Simulation summary

## CoTiSi4 [R-3m, rhombohedral], (11-20)-oriented surface, 3.6 Å film
LDA results
density of electronic states g(E) within roughly 0.2 eV on either side of the Fermi level: 0.542 states/eV per atom

## Mo3Nb2HfN6 [P312, trigonal], tantalum dopant on a niobium site (site 2 of 2), 1 in 6
optB88-vdW results
remark: doubtful: it includes the strain energy of another functional's geometry
substitutional energy: -0.06 eV